Calculated properties

Mn on the Si site in orthorhombic N2OSi2 (space group Cmc2_1) was studied in hybrid DFT (HSE06) (remark: further charges may be stable), where its FWHM at room temperature of the luminescence from hole capture by a centre of charge -2 equals 0.76 eV.
S on the O site adjacent to N on the O site in monoclinic HfO2 was studied in DFT (r2SCAN) (remark: N_O–S_O(+5) may not be converged; a level of N_O–S_O may be missing), where its metastable trap level Et − Ev (4+/5+) equals 0.87 eV.
an AlB2-type B2Gd(0001) slab (half a plane of Gd termination above 2 B) was studied in DFT (r2SCAN), where its average surface stress (fxx + fyy)/2 (positive in tension) equals 3.8 N/m.
Eu on La's site in LaTaO4 (space group Cmc21) was studied in r²SCAN with HSE06 band edges (remark: The perfect crystal gains by a distortion that a defect or a carrier set off in another calculation, so it is probably unstable at 0 K, and these numbers are for the undistorted form), where its zero-phonon line (ZPL) for hole capture at q = -1 equals 3.48 eV, its Franck–Condon relaxation energy on hole trapping by the -1 charge state equals 0.67 eV, its mean phonon energy ħω for hole capture at q = -1 equals 54 meV, its S (Huang–Rhys, lower bound) for h⁺ capture at q = -1 equals 12.4, its classical activation barrier to radiationless hole capture at a centre of charge -1 equals 2.94 eV and its emission peak energy for radiative hole capture in charge state -1 equals 2.81 eV.
Within r²SCAN with HSE06 band edges, a Rb-on-Y antisite defect in rhombohedral rubidium yttrium oxide (RbYO2) (space group R-3m) (remark: further charges may be stable) is found to have an emission FWHM at room temperature for electron capture in charge state -1 of 0.58 eV.
a β-Al2O5Ti(010) slab (2 O termination above 2 Al, from the bulk band edges) was studied in DFT (r2SCAN), where its ionization potential equals 8.30 eV.
Ni on the Mg site in olivine-type Mg2S4Si (space group Pnma) (Wyckoff site 4a, x = 0, y = 0, z = 0) was studied in r²SCAN with HSE06 band edges, where its unpaired-spin count for q = +2 equals 0.00, its unpaired-spin count for q = +1 equals 1, its unpaired-spin count for q = 0 equals 2, its unpaired-spin count for q = -1 equals 1 and its unpaired-spin count for q = -2 equals 0.00.
The (10-11) surface of rhombohedral titanium vanadium oxide (TiVO3) (space group R3c) (half a plane of O termination above V, O and Ti, from the bulk band edges) was studied in r²SCAN+U, where its CBM depth below vacuum equals 2.49 eV.